Simulation summary

WC predicts that rhombohedral cesium triiodogermanate (CsGeI3) in R3m has a hole mass (harmonic mean over directions) of 0.076 m_e. RPBE predicts that a Mo(W) center in α-tungsten silicide (-2.4% (001) epitaxial strain, dopant fraction 1/9) has a density of states within about 0.4 eV of the Fermi level of 0.141 states/eV per atom. Measurements on bulk Ga2O3 (β, C2/m) find an optical gap of 4.7 eV (single crystal, (100) face, UV transmission). RPBE predicts that the (100) surface of β-Ga2O3 in C2/m (6.0 Å film) has a theoretical band gap of 2.3 eV. DFT-PBEsol predicts that a V(Sr)[0] center in hexagonal SrMg4Ti in P-6m2 (36 atoms per supercell) has a density of states within about 0.4 eV of the Fermi level of 0.869 states/eV per atom, a spin polarisation near the Fermi level of -5.80 %, a net spin moment of the cell of 6.371 μB and a largest spin moment on one atom of 0.953 μB.